When the amorphous Al₀.₈Sc₀.₂O₁.₅/1L-WSe₂ insulator-semiconductor interface is calculated with r2SCAN (remark: a learned potential made the glass; this method failed its lab check), the gate dielectric density is 3.161 g/cm3 and the gate dielectric optical permittivity ε_opt is 3.013.